Computed values

| Compound | Space group | Method | Remark | Energy of mixing ΔE$_{mix}$ (reference states: CoPd$_2$Al$_3$ and RuPd$_2$Al$_3$, both in space group P4/mmm) [meV/atom] |
|---|---|---|---|---|
| CoRuPd$_4$Al$_6$ | I4/mmm, No. 139 | r²SCAN | doubtful: the cell and its end members may not have kept one structure | 8.351 |